We ran DFT-LDA on the (010) surface of Ta2NbCN2 (Amm2) (18.5 Å film) and found that its work function is 4.48 eV.
When a neutral Te interstitial in Cd2SeTe (P-4m2) (32-atom cell) is calculated with GGA-PBEsol, the largest shift of a host atom is 1.439 Å.
When the (001) surface of Fe2Co2Ni (C2/m) (5.5 Å film) is calculated with vdW-DF-C09, the work function is 3.95 eV.
When inverse Heusler Mn₂CoSi (F4̄3m) is calculated with GGA-PBE (remark: doubtful), the lattice constant a is 5.621 Å.
When LiTaO₃(010) surface (Cmcm) (thickness t = 3.8 Å) is calculated with GGA-PBEsol, the surface energy is 3.19 J/m2.
When a 2D form of Ge₂SSe (Pmc2₁) (2 layers thick) is calculated with rev-vdW-DF2 (remark: doubtful), the electron affinity is 3.63 eV.
When the (0001) surface of Mn3Sn (P63/mmc) (8.5 Å film) is calculated with GGA-PBE, the work function is 4.19 eV.
When HfZrTi₂O₈ (P4̄m2) is calculated with r2SCAN+D3(BJ)-ATM (remark: doubtful: it includes the strain energy of another functional's geometry), the energy of mixing from HfZr3O8 and HfTi3O8 in the P-4m2 structure is 30.90 meV/atom.
When GaSb(100) surface (I4̄m2) (thickness t = 11.1 Å) is calculated with RPBE+D3, the density of states within about 0.2 eV of the Fermi level is 0.342 states/eV per atom.
We ran r2SCAN meta-GGA on SrCaTi₂O₆ (I4̄2m) and found that its lattice constant a is 5.432 Å and its lattice constant c is 7.829 Å.
When RuIrCo₃ (Cm) is calculated with r2SCAN meta-GGA, the density of states within about 0.4 eV of the Fermi level is 1.081 states/eV per atom, the spin polarisation near the Fermi level is -25.91 % and the largest spin moment on one atom is 1.949 μB.
When RuCoNiCu(100) surface (I4̄m2) (thickness t = 3.6 Å) is calculated with GGA-PBE, the ionization energy is 4.79 eV.
We ran rev-vdW-DF2 on GeSi₂N₄(010) surface (P2₁/m) (thickness t = 4.4 Å) and found that its ionization energy is 6.11 eV.
When β-Li₅AlO₄(010) surface (thickness t = 9.6 Å) is calculated with PBE0@PBE, the ionization energy is 6.51 eV.
We ran DFT-LDA on a Zn-on-Li substitution (Zn_Li) in LiHg₃ (P6₃/mmc) (1 out of 6) and found that its substitution energy is 1.46 eV.
We ran PBE+D3(BJ) on a (110) film of InAs (about 9 Å thick, with Sb for the outermost As) and found that its electron affinity is 3.77 eV.